{"formula": "Cu Σ13(510) grain boundary", "xc": "r²SCAN", "boundary energy [J/m²]": 0.954, "excess volume [Å]": 0.253, "specific resistance [fΩ m²]": 0.1091}
{"formula": "a (11-24) grain boundary in Ru", "xc": "LDA (VASP, on a learned potential's structure)", "boundary energy [J/m²]": 2.21}
{"formula": "second structural variant of the Σ5 (100) twist boundary in molybdenum", "xc": "PET-MAD (a learned potential, grain ang: 18, relaxed ang: 12)", "boundary energy [J/m²]": 2.27, "excess volume [Å]": 0.270}